DFT results

Nb3B2 (P4/mbm) by PBE => density of states N(E) averaged over approximately EF ± 0.2 eV 0.293 states/eV per atom
B2 CoAl (Pm-3m, No. 221) by LDA => density of states N(E) averaged over approximately EF ± 0.2 eV 0.459 states/eV per atom, mean Fermi velocity ⟨vF⟩ 3.122 10⁵ m/s
hexagonal WN (11-20) (P-6m2, No. 187), film thickness 10.0 Å by PBEsol => density of states N(E) averaged over approximately EF ± 0.2 eV 0.471 states/eV per atom
Co (001) (Fm-3m, No. 225), film thickness 19.0 Å by WC => density of states N(E) averaged over approximately EF ± 0.2 eV 1.152 states/eV per atom, near-EF spin polarization -74.16 %, maximum local spin moment 1.859 μ_B
LuNiZnIn (F-43m), (110) surface, 9.1 Å film by WC (remark: doubtful) => density of states N(E) averaged over approximately EF ± 0.2 eV 0.650 states/eV per atom
MoWSi4 (Cmmm, No. 65) by LDA (VWN) (remark: doubtful) => density of states N(E) averaged over approximately EF ± 0.2 eV 0.086 states/eV per atom
B1 InN (001), film thickness 16.3 Å by PBE => density of states N(E) averaged over approximately EF ± 0.2 eV 0.044 states/eV per atom
NbW2 (P-3m1, No. 164) by rVV10 => density of states N(E) averaged over approximately EF ± 0.2 eV 0.429 states/eV per atom
In3Ga2Te3Se2 (C2/m, No. 12) by PBE => density of states N(E) averaged over approximately EF ± 0.2 eV 0.434 states/eV per atom
SnTe2 (001) (Pa-3, No. 205), film thickness 3.7 Å by PBEsol => density of states N(E) averaged over approximately EF ± 0.2 eV 0.129 states/eV per atom
LaCuAl3, slab model of the (100) surface, ~8 Å thick by optB86b-vdW => density of states N(E) averaged over approximately EF ± 0.2 eV 0.633 states/eV per atom
Ni2Cu3 (R-3m, No. 166) by PBE => density of states N(E) averaged over approximately EF ± 0.2 eV 0.666 states/eV per atom
Hf3Zr2 (C2/m, No. 12) by LDA => density of states N(E) averaged over approximately EF ± 0.2 eV 0.904 states/eV per atom
MgHg2, slab model of the (001) surface, film thickness ~14 Å, plane indexed on the ordered lattice, Cd replacing the outermost Hg atoms by vdW-DF-C09 => density of states N(E) averaged over approximately EF ± 0.2 eV 0.364 states/eV per atom
PdNi2 (010) (Immm, No. 71), film thickness 7.0 Å by PBEsol => density of states N(E) averaged over approximately EF ± 0.2 eV 1.745 states/eV per atom, near-EF spin polarization -78.49 %, maximum local spin moment 0.785 μ_B
WMo2 (Fmmm), (010) surface, 8.9 Å film by PBEsol => density of states N(E) averaged over approximately EF ± 0.2 eV 0.907 states/eV per atom
TiSi (10-10) (P63/mmc, No. 194), film thickness 5.9 Å by PBEsol (remark: doubtful) => density of states N(E) averaged over approximately EF ± 0.2 eV 0.415 states/eV per atom
CuO (P42/mmc, No. 131) by RPBE => density of states N(E) averaged over approximately EF ± 0.2 eV 0.548 states/eV per atom, mean Fermi velocity ⟨vF⟩ 3.041 10⁵ m/s
ZrNb3C2N2 (11-20) (P3m1, No. 156), film thickness 4.6 Å by r2SCAN => density of states N(E) averaged over approximately EF ± 0.2 eV 0.715 states/eV per atom
FeAl, (110) film, about 8 Å thick, with Sn for the outermost Al by PBEsol => density of states N(E) averaged over approximately EF ± 0.2 eV 0.963 states/eV per atom, near-EF spin polarization -49.47 %, maximum local spin moment 2.333 μ_B
Au (I4/mmm), (100) surface, 5.1 Å film by PBE => density of states N(E) averaged over approximately EF ± 0.2 eV 0.295 states/eV per atom
HfSeTe (Cm), sheet, 2 layers by r2SCAN+rVV10 => density of states N(E) averaged over approximately EF ± 0.2 eV 0.118 states/eV per atom
HfVSi4 (010) (Amm2, No. 38), film thickness 7.1 Å by PBE => density of states N(E) averaged over approximately EF ± 0.2 eV 0.418 states/eV per atom
C40 NbSi2 (0001), film thickness 4.4 Å by PBE => density of states N(E) averaged over approximately EF ± 0.2 eV 0.761 states/eV per atom
CoAgCu3 (Imm2, No. 44) by PBEsol => density of states N(E) averaged over approximately EF ± 0.2 eV 0.858 states/eV per atom, near-EF spin polarization -65.43 %, maximum local spin moment 1.524 μ_B
Ag3Zn (111) (Pm-3m, No. 221), film thickness 9.2 Å by PBEsol => density of states N(E) averaged over approximately EF ± 0.2 eV 0.424 states/eV per atom
HfTaCN (11-20) (R3m, No. 160), film thickness 7.9 Å by rev-vdW-DF2 => density of states N(E) averaged over approximately EF ± 0.2 eV 0.427 states/eV per atom
ZnSnSb2, slab model of the (001) surface, ~14 Å thick by PBEsol => density of states N(E) averaged over approximately EF ± 0.2 eV 0.366 states/eV per atom
Cu, slab model of the (110) surface, ~8 Å thick by PBEsol (remark: doubtful) => density of states N(E) averaged over approximately EF ± 0.2 eV 0.386 states/eV per atom
4Hb-TaSe2 (P63/mmc, No. 194), 2D form, 5 monolayers by LDA => density of states N(E) averaged over approximately EF ± 0.2 eV 0.582 states/eV per atom
ZrCuSn2 (100) (P4/nmm, No. 129), film thickness 4.1 Å by vdW-DF-C09 => density of states N(E) averaged over approximately EF ± 0.2 eV 0.457 states/eV per atom
Zr5Te4 (110) (I4/m, No. 87), film thickness 22.8 Å by r2SCAN => density of states N(E) averaged over approximately EF ± 0.2 eV 0.557 states/eV per atom